First-principles data

rutile WO$_2$ (0 0 1) surface, d$_{slab}$ = 6.7 Å / r2SCAN meta-GGA / calculated band gap: 0.00 eV
AlCuCoW (1 1 0) surface (P4mm), d$_{slab}$ = 3.9 Å / DFT-LDA / density of states within about 0.2 eV of the Fermi level: 0.933 states/eV per atom / spin polarisation near the Fermi level: -46.32 % / largest spin moment on one atom: 0.750 μB
3C-SiC (F-43m) / HSE06@PBE / calculated smallest direct gap: 5.749 eV [measured: smallest direct gap = 6.0 eV (cubic, 300 K)]
ZnNaH$_3$ (Pm-3m), substitutional magnesium impurity at the sodium site, 1 of 8 replaced / DFT (PBE) / density of states within about 0.4 eV of the Fermi level: 0.038 states/eV per atom
GeBi$_2$I$_2$ (R-3m) / DFT-LDA / formation energy: -0.32 eV/atom
Al$_3$GaN$_3$P (P3m1) / MS2 / density of states within about 0.4 eV of the Fermi level: 0.055 states/eV per atom
As, sheet / r2SCAN meta-GGA (remark: doubtful: the cell's symmetry or starting geometry may have kept it from a lower structure) / electron affinity: 3.82 eV
MoVB$_4$ (Pmmm), substitutional tungsten impurity at the vanadium site, 1 of 4 replaced / DFT (PBE) (remark: doubtful: it includes the strain energy of another functional's geometry) / substitution energy: 1.85 eV
LiC12 (P6/mmm) / PBE+D3(BJ) / formation energy: -0.07 eV/atom
Si$_2$P$_2$S (0 1 0) surface (Cmc2$_1$), d$_{slab}$ = 12.5 Å / DFT (PBEsol) / electron affinity: 4.38 eV
ScZn2 (I41/amd), (001) surface, 11.8 Å film / PET-OMat-S (machine-learned potential) / surface energy: 0.85 J/m2
Bi$_2$Ag$_4$Ca (10-10) surface (R-3m), d$_{slab}$ = 5.6 Å / DFT (PBE) / surface energy: 0.54 J/m2